First-principles data

compound; case; functional; remark; result
bare Ir(111); Cl atom (bonded to In) of intact adsorbed InCl3, coverage 0.98 per nm²; r²SCAN on r²SCAN+rVV10 geometries; "at best metastable, as a reacted form is lower; a charge-transfer final state, so the main line may lie higher"; "Cl Bader charge (core-hole state, incl. hole charge) 0.06 e; gain in QTAIM electron population of the adsorbate due to the core hole (exaggerates the charge transfer) 0.72"
amorphous HfO2 with 6.7 OH per nm²; "Cl atom (bonded to In; accepting an H bond from O; one of 2 alike) of intact adsorbed InCl3, coverage 0.84 per nm²"; r²SCAN on r²SCAN+rVV10 geometries; one small patch, and a learned potential made the glass; "Bader atomic charge q(Cl) in the electronic ground state -0.61 e; Cl Bader charge (core-hole state, incl. hole charge) 0.08 e; gain in QTAIM electron population of the adsorbate due to the core hole (exaggerates the charge transfer) 0.17; peak-to-peak variation of the initial-state chlorine 2p3/2 shift among like atoms 0.10 eV"
AlN(0001) with 3/4 ML of F (1 ML = one per top-layer Al atom); "Cl atom (bonded to Mo; one of 2 alike) of intact adsorbed MoO2Cl2, coverage 1.00 per nm²"; r²SCAN on r²SCAN+rVV10 geometries; "the slab has an unscreened polarization field; a bond of the surface opens; less sure, as electrons probably drifted into a level that the hole pulls down"; "Cl Bader charge (core-hole state, incl. hole charge) 0.20 e; gain in QTAIM electron population of the adsorbate due to the core hole (exaggerates the charge transfer) 0.22"
hydroxyl-terminated α-Al2O3(0001) at a bridging OH coverage of 15.3 nm⁻²; "Cl atom (in Cl2Si; bonded to Si; accepting an H bond from O; Cl-Si 2.19 Å) of the adsorbed product of the step O-H* + O-SiCl3* → (O)2SiCl2* + HCl (earlier: SiCl4 binds at O-H and loses Cl as HCl), coverage 0.73 per nm²"; r²SCAN on r²SCAN+rVV10 geometries; the product may have lower forms; "Bader atomic charge q(Cl) in the electronic ground state -0.75 e; Cl Bader charge (core-hole state, incl. hole charge) 0.01 e; gain in QTAIM electron population of the adsorbate due to the core hole (exaggerates the charge transfer) 0.20"